Computed values

According to rev-vdW-DF2//r²SCAN+rVV10, the reaction BCl3(g) + H* → BCl2* + HCl(g) (exchange with a surface group; the two bonds swap partners) at a surface Si atom on H-passivated Si(001)-(2×1) (2.36 nm² cell) (remark: not checked against measurements) has a binding energy before reaction (negative if bound) of -0.26 eV, a reaction energy with both reactants and products at infinite separation of 0.53 eV, a reaction energy from separated reactants to adsorbed products, before desorption of 0.37 eV and a product desorption energy of 0.16 eV.